Simulation summary

K2Sn3Te5 [C2/m, #12], (100) face, 13.6-Å-thick slab; HSE06; theoretical smallest direct gap: 0.731 eV
cesium calcium iodide [R-3c, #167], (10-10) face, 10.0-Å-thick slab; r²SCAN; theoretical smallest direct gap: 4.460 eV
thallium triiodide [Pnma, #62], (001) face, 19.1-Å-thick slab; WC; theoretical smallest direct gap: 1.718 eV
ScBi2SbTe6 [Pm]; HISS; theoretical smallest direct gap: 1.312 eV; hole mass (harmonic mean over directions): 0.226 m_e
BaZnP [C2/m, #12], (100) face, 11.4-Å-thick slab; HSEsol+SOC; theoretical smallest direct gap: 1.011 eV
Rb2TlBr3 [Immm], (100) surface, 9.5 Å film; HSE06; theoretical smallest direct gap: 4.490 eV
CdHg2Te3 [I-4m2, #119], (100) face, 4.6-Å-thick slab; HSE06; theoretical smallest direct gap: 2.081 eV
MgCd2ZnS4 [R3m, #160], (11-20) face, 8.0-Å-thick slab; r²SCAN; theoretical smallest direct gap: 2.613 eV
BaPb2C2O6F2 [R-3m, #166]; HSE06; theoretical smallest direct gap: 5.439 eV
ZrSnS4 [Pmc21, #26], free-standing 2D crystal, 2L; LDA; theoretical smallest direct gap: 0.716 eV
Sr2SeBr2 [R-3m, #166]; LDA (VWN); theoretical smallest direct gap: 3.357 eV
SrSeO3 [Pnma], (100) surface, 18.7 Å film; HSE06; theoretical smallest direct gap: 5.363 eV
PtSbAs [P213, #198]; N12-SX; theoretical smallest direct gap: 0.986 eV; hole mass (harmonic mean over directions): 0.175 m_e
Ba2InPbP, (010) thin film, slab thickness of about 10 Å, indexed in the ordered cell, In atoms nearest the surface replaced with Ga; HSEsol; theoretical smallest direct gap: 0.295 eV
ytterbium fluoride, (010) thin film, ~10 Å thick, outermost F replaced by H; r²SCAN (remark: 4f levels left out); theoretical smallest direct gap: 3.529 eV
Li2BrI [I-42d, #122], (110) face, 10.7-Å-thick slab; GGA-PBEsol; theoretical smallest direct gap: 4.516 eV